## clean NiSi(010) (Pnma setting, b the shortest axis), surface Ni atom (bonded to 4 Si, and to Si of the adsorbate; level with the adsorbate-free surface's top heavy atom) beside reacted SiF2 (split into FSi (on Ni and Si) and F (on Si)), coverage 0.89 per nm²
r2SCAN+rVV10 results
remark: the thin slab distorts; the surface is metastable, as it has a lower form; other products may be lower
smallest bond length d(Ni–Si): 2.23 angstrom
maximum bond distance r_max(Ni–Si): 2.35 angstrom
Ni–Si(ads) bond length: 2.34 angstrom